DFT results

DFT (LDA) gives a 5-layer stack of WSe2 in AbA BcB CbC BcB CaC stacking (stacking sequence read from the bottom up, capital letters denote anions) (remark: not checked against measurements) an in-plane lattice constant held at the single-layer value of 3.252 angstrom, an electrostatic potential difference (vacuum above minus vacuum below) of -132.6 mV and an out-of-plane 2D polarisation (positive upwards) of -1.174 pC/m. r²SCAN+rVV10 predicts that a 5-layer stack of BN in Ab Ca Bc Ab Ba stacking (sites lettered from the bottom, anions in capitals) has an in-plane lattice constant held at the single-layer value of 2.498 angstrom.